Calculations on Sc4InAl (P-6m2) with r²SCAN yield a mean atomic volume of 22.2 Å^3/atom.

Calculations on Mo2O3 (R-3c) with r²SCAN yield a formation energy per atom of -1.87 eV/atom.

With r²SCAN+rVV10, we obtain for the (110) surface of YAuAgIn (F-43m) (9.7 Å film) a D(E) averaged from about 0.2 eV below to about 0.2 eV above E_F of 0.506 states/eV per atom.

With r²SCAN, we obtain for a neutral Se antisite on the S site (site 2 of 4) in ordered CdS0.8Se0.2 (Cm) (calculated in a cell of 30 atoms) a mean outward displacement of first-shell atoms from the defect site of 0.083 Å and a displacement d_max of the most displaced host atom of 0.087 Å.